DFT results

gaseous Ni(OOH)Cp by ωB97M-V//ωB97X-D3(BJ) (remark: the singlet is spin-contaminated, so the true gap may be twice this) => S–T gap (E_singlet − E_triplet) 31.7 kJ/mol
gaseous IrOCl(CO)2 by PBE0-D3(BJ)//ωB97X-D3(BJ) (remark: a ground state's spin is unsure; strong spin-orbit coupling is left out) => S–T gap (E_singlet − E_triplet) 4.7 kJ/mol
gaseous Ru(NH2)2Cl4 by PW6B95-D3(BJ)//ωB97X-D3(BJ) (remark: the singlet is spin-contaminated, so the true gap may be twice this; spin-contaminated; a species has a lower, rearranged form) => S–T gap (E_singlet − E_triplet) 1.9 kJ/mol